Calculated properties

crystal & system & method & remark & result \\
\hline
hydroxylated monoclinic HfO2(-111), with 2.3 terminal OH and 2.3 bridging OH per nm² & surface O atom (bonded to Hf, and to Hf of the adsorbate; accepting an H bond from O; level with the adsorbate-free surface's top heavy atom) beside the adsorbed product of the step O-H* + Hf(MeCp)2Me(OMe) → O-Hf(MeCp)Me(OMe)* + MeCpH, coverage 0.76 per nm² & r2SCAN on r2SCAN+rVV10 geometries & the product may have lower forms & atoms-in-molecules (AIM) charge on O in the ground state -1.24 e; Bader charge of O with the core hole (hole charge included) -0.75 e \\
the gas-phase oxidative addition Rh(C2H4)(acac) + CH3CH2I → Rh(C2H4)(C2H5)(acac)I & acac: acetylacetonate & ωB97X-D3(BJ) & - & Hirshfeld atomic charge q(Rh) in the product 0.42 e \\
aqueous conversion of [WO(HO2)(H2O2)(O2)(OH)] (roughly pentagonal bipyramidal, singlet, ligand bound by 3 O and 2 OH, protonated at O and coordinated O ×2) to [WO(H2O2)(O2)2(H2O)] (pentagonal bipyramidal, singlet, ligand bound by 4 O and 1 OH, protonated at O and coordinated O) & balanced by liquid water; ligand, in any protonation state: peroxide & LC-ωPBE-D3(BJ)/SMD//B3LYP-D4 with no outer waters & not checked against measurements & standard Gibbs energy change at 25 °C 6.7 kJ mol⁻¹ \\
amorphous In-Ga-Zn oxide (In:Ga:Zn = 3:1:2) & O atom (bonded to 1 In, 1 Ga and 2 Zn; 3.76 Å from the defect) at interstitial H (charge +1; as a hydroxyl; nearest metals Zn at 2.3 Å, Zn at 2.3 Å, In at 2.6 Å, In at 2.9 Å and In at 3.0 Å) & r2SCAN & not checked against measurements; a learned potential made the glass; without the cell's charged background, about 0.2 eV higher per unit of positive charge; with the core hole its sign may differ & initial-state O 1s core-level binding energy shift relative to the O average in the defect-free film 0.50 eV; initial-state oxygen 1s core-electron binding energy minus that of the same atom without the defect 0.40 eV \\